formula; space group; system; theory; remark; defect formation energy [eV]
trigonal TlMnAsI6; P312; neutral interstitial Mn, relative to the pure elements, supercell of 27 atoms; HSE06; -; -0.98
triclinic ordered In0.125Ga0.625Al0.25Sb; P1; neutral interstitial Ga, relative to the pure elements, supercell of 32 atoms; r2SCAN; -; 1.73
K2YSbS4; P2/m; neutral Cu interstitial, 32-atom cell, from the pure elements; r2SCAN; -; 1.36
trigonal Ta3TiV2C6; P3m1; neutral Ti-site vacancy, relative to the pure elements, supercell of 48 atoms; PBEsol; -; 6.78
ZnTiNb2O8; P2; neutral Ti-on-Nb antisite (6-fold site), 24-atom cell, from the pure elements; MACE-MPA-0+D3(BJ) (machine-learned potential); -; 0.22
NbCo; P63/mmc; neutral Nb vacancy (6-fold site), 36-atom cell, Nb-rich; r2SCAN; -; 2.79
tetragonal RuRh2Al3; P4/mmm; neutral Ru-on-Al antisite defect (14-fold site), relative to the pure elements, supercell of 24 atoms; PBEsol; -; 3.06
monoclinic ordered Hf0.2Ti0.8C; C2/m; neutral C-site vacancy (next to 2 Hf and 4 Ti), relative to the pure elements, supercell of 30 atoms; r²SCAN+SOC; doubtful: it includes the strain energy of another functional's geometry; 1.04
hexagonal MnCu4In; P63mc; neutral Cu-on-Mn antisite defect, relative to the pure elements, supercell of 36 atoms; PBEsol; -; -0.07
orthorhombic TaNb2Mo2Si10; Fmmm; neutral Nb-on-Mo antisite defect, relative to the pure elements, supercell of 45 atoms; PBEsol; -; 0.03
tetragonal MnPd6In; P4/mmm; neutral Pd-on-In antisite defect, relative to the pure elements, supercell of 32 atoms; SevenNet-0 (machine-learned potential); -; 1.93
monoclinic ordered InP0.5As0.25Sb0.25; Pm; neutral P-site vacancy (site 4 of 4), relative to the pure elements, supercell of 32 atoms; BEEF-vdW; doubtful: it includes the strain energy of another functional's geometry; 1.72
hexagonal Ta2CoAl3; P63/mmc; neutral Co-site vacancy, relative to the pure elements, supercell of 36 atoms; r2SCAN; -; 2.12
triclinic NaPSe3; P-1; neutral Se-site vacancy (site 1 of 3), relative to the pure elements, supercell of 30 atoms; HSE06; doubtful: it includes the strain energy of another functional's geometry; 0.97
tetragonal Sc2Ti2BiSb; I4mm; neutral Sb-on-Ti antisite defect, relative to the pure elements, supercell of 30 atoms; MS-B86bl; doubtful: it includes the strain energy of another functional's geometry; 0.58
trigonal Mg3RuZn8; P3m1; neutral Zn-site vacancy (site 1 of 4), relative to the pure elements, supercell of 36 atoms; PET-OMAD-S (machine-learned potential); -; 0.85
YLuSc2O6; R3; neutral Y vacancy, 40-atom cell, from the pure elements; r²SCAN+D3(BJ); -; 14.11
KFeAgF6; C2; neutral F vacancy (site 2 of 3), 27-atom cell, from the pure elements; r2SCAN; -; 2.28
monoclinic Ru3Pd2Ni3Ge8; Pm; neutral Ge-on-Ni antisite defect (site 2 of 3), relative to the pure elements, supercell of 32 atoms; r2SCAN; -; 2.57
rhombohedral RbMg4Sb3; R-3m; neutral Sb-site vacancy (4-fold site), relative to the pure elements, supercell of 32 atoms; LDA; -; 2.56
tetragonal Cd3Zn3S4Se2; P-4m2; neutral Zn-site vacancy (next to 2 S and 2 Se), relative to the pure elements, supercell of 24 atoms; PET-OMat-S (machine-learned potential); -; 3.46
triclinic ordered Ga0.625Al0.375P0.625As0.375; P1; neutral Al-on-Ga antisite defect (site 4 of 5), relative to the pure elements, supercell of 32 atoms; SevenNet-l3i5 (machine-learned potential); -; -0.04
tetragonal Pd5Au2Cu; I4/mmm; neutral Pd-on-Au antisite defect, relative to the pure elements, supercell of 32 atoms; SOGGA; doubtful: it includes the strain energy of another functional's geometry; 0.37
orthorhombic InTaO4; Cmmm; neutral Ta-site vacancy, relative to the pure elements, supercell of 24 atoms; PBEsol; -; 17.46